Simulation summary

Calculations on a C atom (bonded to 3 H and C; C-C 1.50 Å) of intact adsorbed acetylacetone (enol) on hydroxylated w-ZnO(0001) with a bridging OH coverage of 5.6 nm⁻² (adsorption density 0.92 nm⁻²) with r2SCAN ΔSCF on r2SCAN+rVV10 geometries (remark: not checked against measurements; the slab has an unscreened polarization field; at best metastable, as a reacted form is lower; a bond of the surface opens) yield a ΔBE(C 1s) vs. C bonded to 3 H and C in Hacac(g) (heavy neighbor at 1.50 Å) of -2.44 eV, an initial-state part of the C 1s shift (relative to C bonded to 3 H and C in gaseous Hacac, 1.50 Å from its heavy neighbour) of -1.10 eV and a final-state (screening) part of the C 1s shift (relative to C bonded to 3 H and C in gaseous Hacac, 1.50 Å from its heavy neighbour) of -1.34 eV.